First-principles data

HISS gives the (10-10) surface of AlCo4W (P-3m1) (8.0 Å slab) a mean density of states in a window of roughly ±0.2 eV centred on EF of 0.257 states/eV per atom, a spin polarization P close to the Fermi level of 18.70 % and a largest atomic spin magnetic moment of 2.268 Bohr magnetons.
DFT-HSE06 predicts that the (11-20) surface of TaVCrC2 (R3m) (4.5 Å film) has a mean density of states in a window of roughly ±0.2 eV centred on EF of 0.348 states/eV per atom.
DFT-r2SCAN predicts that the (100) surface of IrTi2 (I4/mmm) (7.6 Å slab) has a mean density of states in a window of roughly ±0.2 eV centred on EF of 0.929 states/eV per atom.
DFT-HSE06 predicts that the (110) surface of ScZn4Zr5 (P4/mmm) (4.6 Å slab) has a mean density of states in a window of roughly ±0.2 eV centred on EF of 0.712 states/eV per atom.
DFT-r2SCAN gives the (010) surface of Rh5RuY6 (Cmmm) (14.3 Å slab) a mean density of states in a window of roughly ±0.2 eV centred on EF of 0.557 states/eV per atom.
WC gives Mn3Ga2Al (Cmmm) a mean density of states in a window of roughly ±0.2 eV centred on EF of 0.511 states/eV per atom, a spin polarization P close to the Fermi level of -31.89 % and a largest atomic spin magnetic moment of 2.542 Bohr magnetons.
rVV10 gives a sheet of NbSn2S6 (P-31m) (3 layers) a mean density of states in a window of roughly ±0.2 eV centred on EF of 0.238 states/eV per atom.
DFT-PBEsol predicts that the (11-20) surface of Co3Ni2Pd (P-6m2) (7.6 Å slab) has a mean density of states in a window of roughly ±0.2 eV centred on EF of 1.294 states/eV per atom, a spin polarization P close to the Fermi level of -78.38 % and a largest atomic spin magnetic moment of 1.987 Bohr magnetons.
DFT-HSE06 predicts that the (100) surface of SrMgAu5 (I-4m2) (3.6 Å film) (remark: doubtful) has a mean density of states in a window of roughly ±0.2 eV centred on EF of 0.330 states/eV per atom.
AM05 gives the (110) surface of ScAgCuIn (F-43m) (9.2 Å film) a mean density of states in a window of roughly ±0.2 eV centred on EF of 0.596 states/eV per atom.
r²SCAN+D3(BJ) gives a 2D sheet of NbTe2 (P-6m2) (3 layers thick) a mean density of states in a window of roughly ±0.2 eV centred on EF of 0.940 states/eV per atom.
DFT (LDA) gives the (110) surface of Ru3Si2W (P4/mmm) (8.1 Å slab) (remark: doubtful) a mean density of states in a window of roughly ±0.2 eV centred on EF of 0.536 states/eV per atom.
r²SCAN+D3(BJ)-ATM predicts that Ga4Rh5Ti (P4/mmm) has a mean density of states in a window of roughly ±0.2 eV centred on EF of 0.382 states/eV per atom.
BEEF-vdW gives the (100) surface of Sc5GeTe4 (I4/m) (18.2 Å film) a mean density of states in a window of roughly ±0.2 eV centred on EF of 0.613 states/eV per atom.
v2-sregTM predicts that the (100) surface of SrNiSiN (P4/nmm) (5.6 Å film) has a mean density of states in a window of roughly ±0.2 eV centred on EF of 0.410 states/eV per atom.
DFT-PBEsol predicts that a (001) film of MoIrAl (about 11 Å thick ({10-10} on the underlying hexagonal axes), with Cu for the outermost Al) has a mean density of states in a window of roughly ±0.2 eV centred on EF of 0.867 states/eV per atom.
DFT-HSE06 gives the (11-20) surface of AuC2SbTi4 (P-6m2) (6.2 Å slab) a mean density of states in a window of roughly ±0.2 eV centred on EF of 0.458 states/eV per atom.
DFT-PBEsol gives GaSc3 (Pm-3m) a mean density of states in a window of roughly ±0.2 eV centred on EF of 1.545 states/eV per atom and an average band velocity magnitude at EF of 2.030 10⁵ m/s.
DFT-PBEsol gives the (10-10) surface of Al2GaNi4Y (R-3m) (5.8 Å slab) a mean density of states in a window of roughly ±0.2 eV centred on EF of 0.661 states/eV per atom.
rVV10 gives a 2D sheet of GeScSe3 (Cmc21) (1-layer slab) a mean density of states in a window of roughly ±0.2 eV centred on EF of 0.329 states/eV per atom.
DFT-PBEsol gives the (10-10) surface of Ir5Co (P-62m) (8.1 Å film) (remark: not the ground state) a mean density of states in a window of roughly ±0.2 eV centred on EF of 1.399 states/eV per atom, a spin polarization P close to the Fermi level of -10.54 % and a largest atomic spin magnetic moment of 1.350 Bohr magnetons.
DFT-PBEsol predicts that the (110) surface of AuCuPt4 (P4/mmm) (5.9 Å slab) has a mean density of states in a window of roughly ±0.2 eV centred on EF of 1.268 states/eV per atom.
DFT-PBEsol gives the (110) surface of ScHfAg (Pnma) (8.5 Å film) a mean density of states in a window of roughly ±0.2 eV centred on EF of 1.020 states/eV per atom.
PBEsol+SOC gives the (001) surface of MnCoGe (Pnma) (3.5 Å film) a mean density of states in a window of roughly ±0.2 eV centred on EF of 1.001 states/eV per atom, a largest atomic spin magnetic moment of 3.151 Bohr magnetons and a largest magnitude of the atomic orbital moment μL of 0.092 Bohr magnetons.
DFT-HSE06 gives a (110) slab of Ta8Zn (about 14 Å thick, with zirconium in place of the outermost tantalum) a mean density of states in a window of roughly ±0.2 eV centred on EF of 0.933 states/eV per atom.
DFT (LDA) predicts that the (11-20) surface of IrLaZn (P-6m2) (6.5 Å slab) has a mean density of states in a window of roughly ±0.2 eV centred on EF of 0.463 states/eV per atom.
DFT-r2SCAN predicts that the (10-10) surface of In2Rh2Sn (P-3m1) (11.5 Å slab) has a mean density of states in a window of roughly ±0.2 eV centred on EF of 0.540 states/eV per atom.
DFT-r2SCAN gives the (101) surface of La3SrZn2 (P4/mmm) (10.9 Å slab) a mean density of states in a window of roughly ±0.2 eV centred on EF of 1.206 states/eV per atom.
DFT-r2SCAN gives the (110) surface of AlMn (Pm-3m) (6.2 Å slab) a mean density of states in a window of roughly ±0.2 eV centred on EF of 0.578 states/eV per atom, a spin polarization P close to the Fermi level of -51.66 % and a largest atomic spin magnetic moment of 3.854 Bohr magnetons.
DFT-r2SCAN predicts that the (0001) surface of AlMg2Pd (P63/mmc) (12.9 Å slab) (remark: doubtful) has a mean density of states in a window of roughly ±0.2 eV centred on EF of 0.328 states/eV per atom.
DFT (LDA) predicts that MnRh3Sc2 (Cmmm) has a mean density of states in a window of roughly ±0.2 eV centred on EF of 0.356 states/eV per atom, a spin polarization P close to the Fermi level of 29.16 % and a largest atomic spin magnetic moment of 3.665 Bohr magnetons.
DFT-PBEsol predicts that Ag3Ca2In2 (C2/m) has a mean density of states in a window of roughly ±0.2 eV centred on EF of 0.519 states/eV per atom.